{"formula": "LaBiFe₂O₆", "sg": "R3", "xc": "r²SCAN+U", "remark": "without LO-TO splitting", "highest phonon wavenumber at q = 0 (without LO–TO splitting) [1/cm]": 671}
{"formula": "MgZr2SnSe6", "sg": "R3", "xc": "r²SCAN+rVV10", "mass per unit volume [g/cm3]": 5.20, "signed distance to the hull of all other phases (positive above) [meV/atom]": 83, "crystal binding energy relative to isolated atoms [eV atom⁻¹]": 4.60}
{"formula": "AgZn₃", "sg": "P6̄m2", "xc": "DFT (r2SCAN)", "net magnetization [Bohr magnetons per atom]": 0.00}
{"formula": "Cu3HgZn2GaSiTe8", "sg": "P2", "xc": "hybrid DFT (HSE06)", "formation energy per atom [eV atom⁻¹]": -0.37}